At the SevenNet-0 (machine-learned potential) level, ScGaAl2SiO8 in No. 8 (remark: doubtful: the cell and its end members may not have kept one structure) shows an energy of mixing ΔE_mix (reference states: Ga2Al2SiO8 and Sc2Al2SiO8, both in space group Cm) of 39.63 meV per atom.